First-principles data

When an O atom (bonded to 2 In and 2 Zn; to 1 In and 2 Zn without the defect; 2.82 Å from the defect) at an O vacancy holding one H (charge -1; as H on metal; the missing O was bonded to 2 In and 1 Zn; nearest metals In at 1.4 Å, In at 2.0 Å, Zn at 3.1 Å, Zn at 3.2 Å and In at 3.7 Å) in a-InZnO (In:Zn = 2:1) is calculated with HSE06 on r²SCAN geometries (remark: such values missed their lab check; a learned potential made the glass; metals trap two of the electrons, and in HSE06 such forms are almost never as stable as charge +1; includes a lasting rearrangement of the glass), the C_Q (e²qQ/h) of ¹⁷O is -2.40 MHz.